{"compound": "P on C's site with added H near the interface of SiO2 on 4H-SiC(11-20)", "system": "2.1 Å into the 4H-SiC from interface 1", "method": "TASK", "remark": "one site in one model; includes a wider rearrangement of the stack; the same calculation in HSE06 missed its lab check", "Et − Ev (+2/0), 4H-SiC [eV]": 0.68}